Computed values

r2SCAN meta-GGA predicts that Y4Ge3 (I-43d) has an interband ε2 (0.5 eV) of 14, an interband ε2 (0.75 eV) of 17, an interband ε2 (1 eV) of 24, an interband ε2 (1.25 eV) of 32, an interband ε2 (1.5 eV) of 26 and an interband ε2 (2 eV) of 17.
r2SCAN+rVV10 predicts that Pb6S5 (#12) has an interband ε2 (0.5 eV) of 26, an interband ε2 (0.75 eV) of 23, an interband ε2 (1 eV) of 27, an interband ε2 (1.25 eV) of 18, an interband ε2 (1.5 eV) of 12 and an interband ε2 (2 eV) of 7.5.
r2SCAN meta-GGA gives LaTaNbIr2 (I-4m2) an interband ε2 (3 eV) of 11 and an interband ε2 (5 eV) of 13.
r2SCAN meta-GGA predicts that HfTiB4 (Immm) has an interband ε2 (3 eV) of 13 and an interband ε2 (5 eV) of 9.7.